First-principles data

- ordered Ge0.25Si0.75O2 (Cmmm), +0.8% (001) biaxial strain: PBE effective mass of electrons 0.42 mₑ
- La2ScTaO7 (Cmmm): SCAN effective mass of electrons 1.77 mₑ
- K2NiF4-type Sr2ZrO4: GLLB-SC (remark: doubtful) effective mass of electrons 0.62 mₑ
- monoclinic LiYO2, +2.4% (001) biaxial strain: PBE effective mass of electrons 0.47 mₑ
- ordered In0.75Ga0.25Te, two-dimensional structure, biaxially strained in plane by +3%: LDA effective mass of electrons 0.13 mₑ
- GaAl3P2As2 (Pm), uniaxial strain ε = +0.8% along [001]: PBEsol (remark: doubtful) effective mass of electrons 0.19 mₑ
- Na2AgBi3S6 (C2/m), +0.5% biaxial strain in the (001) plane: PBE effective mass of electrons 0.24 mₑ
- karrooite (magnesium dititanate) (Cmcm), +2% (100) biaxial strain: SCAN (remark: doubtful) effective mass of electrons 2.00 mₑ
- SnWO5 (I4mm): PBE effective mass of electrons 1.00 mₑ
- InGaO3 (Cm): SCAN effective mass of electrons 0.29 mₑ
- Y2O3 (R-3c): WC effective mass of electrons 0.48 mₑ
- Sr3O2Se (I4/mmm): PBEsol effective mass of electrons 0.36 mₑ
- tetragonal zirconia, -2.4% (110) biaxial strain: mBJ effective mass of electrons 0.96 mₑ
- TiO2 (P3121): PBE effective mass of electrons 1.19 mₑ; vs measured: TiO2 (anatase, I41/amd): electron mass 1 m_e (single crystal)
- Al4PAs2Sb (Pmm2): PBE effective mass of electrons 0.25 mₑ
- Ga2AlBN4 (P3m1): rev-vdW-DF2 effective mass of electrons 0.29 mₑ
- Li8HfO6 (R-3), +3.6% (0001) biaxial strain, out-of-plane dimension fixed: PBEsol effective mass of electrons 0.62 mₑ
- ordered Sn0.5Ge0.5Se, two-dimensional structure: rev-vdW-DF2 effective mass of electrons 0.28 mₑ
- ZrSiC2 (P3m1): RPBE effective mass of electrons 0.92 mₑ
- pyrochlore yttrium hafnate (Fd-3m), uniaxial [110] strain of +1%, laterally clamped: PBE (remark: doubtful: the differences between the cells may be largely numerical noise or rounding) effective mass of electrons 0.63 mₑ
- KH2N (P42/ncm): PBE+D3(BJ) effective mass of electrons 0.41 mₑ
- InAl2As2Sb (Imm2), uniaxial [001] strain of -3%, laterally clamped: PBEsol effective mass of electrons 0.07 mₑ
- KMgBO3 (P6_3/mmc): r²SCAN+rVV10 effective mass of electrons 0.46 mₑ
- chlorine trifluoride (ClF3) (Cmc2_1): rev-vdW-DF2 (remark: doubtful) effective mass of electrons 4.23 mₑ